Experimentally, PbSe (Fm-3m) has a bulk modulus of 54 GPa (cubic, from elastic constants). Within GAM, rocksalt lead selenide is found to have a bulk modulus of 38 GPa.

Ga₄PN₂Sb [I4̄, #82] was studied in MACE-MPA-0 (machine-learned potential), where its bulk modulus equals 65 GPa.

Os₄Ga [I4/m, #87] was studied in PET-MAD-S 1.6 (machine-learned potential), where its bulk modulus equals 322 GPa.

Within r²SCAN+rVV10, MnFeIr4Co2 [Pmmm] (1 + 1 superlattice) (remark: doubtful) is found to have a bulk modulus of 123 GPa.

Ca₄Cu₃Ag₃Ga₂ [R3̄m, #166] (1:1 superlattice) was studied in DFT (PBEsol), where its bulk modulus equals 66 GPa.

Experimentally, Mo (Im-3m) has a bulk modulus of 261.2 GPa. Within EAM (force field), Mo [Im-3m] is found to have a bulk modulus of 261 GPa.

SrMg₂InO [P4/mmm, #123] was studied in MACE-MPA-0 (machine-learned potential), where its bulk modulus equals 57 GPa.

Within EAM (force field), TaCoMo [Imma, #74] (1:1 superlattice) is found to have a bulk modulus of 176 GPa.

Ti₄SnSb [P3̄m1, #164] (2:2 superlattice) was studied in SevenNet-0 (machine-learned potential), where its bulk modulus equals 110 GPa.

Within MACE-MPA-0 (machine-learned potential), Ta₂NiIrP₂ [P2₁/m, #11] (4:4 superlattice) is found to have a bulk modulus of 268 GPa.

HfV2MoN2 [Imm2] was studied in PET-OMAD-S (machine-learned potential) (remark: doubtful: it relaxed to a cell whose proportions differ from the given one's by over 8%), where its bulk modulus equals 212 GPa.

Hf6GeBi2 [P-6] was studied in PET-MAD-S 1.6 (machine-learned potential), where its bulk modulus equals 109 GPa.

Within PET-OMat-S (machine-learned potential), LaAuCuGaSn [Pma2, #28] (2:2 superlattice) is found to have a bulk modulus of 80 GPa.

MnNiN [P2/m, #10] (1:1 superlattice) was studied in SevenNet-0 (machine-learned potential), where its bulk modulus equals 175 GPa.

Within PET-OMat-S (machine-learned potential), V₆GaNi [P4̄m2, #115] (2:2 superlattice) is found to have a bulk modulus of 170 GPa.

Ti₄NiPt [P4/nmm, #129] (2:2 superlattice) was studied in DFT (PBEsol), where its bulk modulus equals 164 GPa.

Within DFT (PBEsol), Ca2Cu2BiSb [P-4m2] (1 + 1 superlattice) is found to have a bulk modulus of 59 GPa.

CuAuAgIn [P2₁/m, #11] (2:2 superlattice) was studied in PET-OMAD-S (machine-learned potential), where its bulk modulus equals 111 GPa.

Within r2SCAN meta-GGA, AlGaN₂ [P3m1, #156] (3:3 superlattice) is found to have a bulk modulus of 205 GPa.

IrGaSi [P2/m, #10] (1:1 superlattice) was studied in PET-OMAD-S (machine-learned potential), where its bulk modulus equals 169 GPa.

Ca2MgH6 [P-3m1] was studied in DFT (PBEsol), where its bulk modulus equals 55 GPa.

Within PET-OMAD-S (machine-learned potential), Ta₆GaPt [Pm3̄, #200] is found to have a bulk modulus of 199 GPa.

Au2NiGa [I4/mmm] was studied in DFT (PBEsol), where its bulk modulus equals 169 GPa.

CaHgGe [P6₃/mmc, #194] was studied in PET-MAD-S 1.6 (machine-learned potential), where its bulk modulus equals 51 GPa.